DFT results

TiGa<sub>2</sub>SrO<sub>6</sub> in C2/c, No. 15 was studied in DFT-r2SCAN, where its hole mass (at 5° from a) equals 3.9 m_e, its hole mass (along b) equals 8.2 m_e and its hole mass (at 5° from the normal to the ab plane) equals 8.2 m_e.